| Crystal | Space group | Case | Functional | Remark | ΔEf [eV] |
|---|---|---|---|---|---|
| ordered Ge0.5Si2.5N4 | I-4 | neutral vacant N site (Va_N) (next to 1 Ge and 2 Si), 28-atom cell, from the pure elements | SevenNet-0+D3(BJ) (machine-learned potential) | - | 3.91 |
| CrF3 | R-3c | neutral H interstitial, 32-atom cell, Cr-rich | SCAN | doubtful: it includes the strain energy of another functional's geometry | 1.83 |
| Ti4MoN5 | C2/m | neutral vacant Ti site (Va_Ti) (site 1 of 2), 30-atom cell, from the pure elements | r²SCAN | - | 2.94 |
| SnSi2C3 | P3m1 | neutral antisite C on the Si sublattice (C_Si) (site 2 of 2), 24-atom cell, from the pure elements | GGA-PBE | - | 4.74 |
| Ga5AlP2As4 | R3 | neutral vacant As site (Va_As) (next to 1 Al and 3 Ga), 24-atom cell, from the pure elements | PBE+D3 | doubtful: it includes the strain energy of another functional's geometry | 3.04 |
| NiCuZn2 | Pmmm | neutral vacant Zn site (Va_Zn), 32-atom cell, from the pure elements | GGA-PBEsol | - | 1.59 |
| LuRu2Si2 | I4/mmm | neutral vacant Lu site (Va_Lu), 25-atom cell, from the pure elements | GGA-PBEsol | doubtful: it includes the strain energy of another functional's geometry | 5.08 |
| Pb3ZrTi2O9 | Pmm2 | neutral antisite Zr on the Pb sublattice (Zr_Pb) (site 2 of 2), 30-atom cell, from the pure elements | SevenNet-l3i5 (machine-learned potential) | - | -2.83 |
| Li3PS2Se2 | C2 | neutral vacant Se site (Va_Se), 32-atom cell, from the pure elements | r²SCAN | doubtful: it includes the strain energy of another functional's geometry | 1.41 |
| SnSi11 | R3 | neutral vacant Si site (Va_Si) (site 7 of 7), 24-atom cell, Si-rich | DFT-LDA | - | 3.61 |
| Ge2SiN4 | I-42d | neutral Li interstitial (Li_i), 28-atom cell, from the pure elements | r²SCAN+rVV10 | doubtful: it includes the strain energy of another functional's geometry | 2.75 |
| Ti3CN2 | P-3m1 | neutral vacant Ti site (Va_Ti) (next to 3 C and 3 N), 24-atom cell, from the pure elements | GGA-PBE | - | 5.29 |
| zinc-blende aluminum arsenide | - | neutral vacant Al site (Va_Al), 54-atom cell, As-rich | SevenNet-l3i5 (machine-learned potential) | - | 1.15 |
| Co4Al3Fe | Im-3m | neutral vacant Co site (Va_Co), 32-atom cell, from the pure elements | GGA-PBEsol | doubtful: it includes the strain energy of another functional's geometry | 1.55 |
| Ga2AlAs3 | Imm2 | neutral As-on-Ga antisite, 30-atom cell, from the pure elements | r²SCAN | doubtful: it includes the strain energy of another functional's geometry | 2.41 |
| Al2NP | R3m | neutral Li interstitial (Li_i), under +0.75% of biaxial strain in the (0001) plane (on the ordered crystal's own axes), 28-atom cell, from the pure elements | MACE-MPA-0 (machine-learned potential) | - | -0.03 |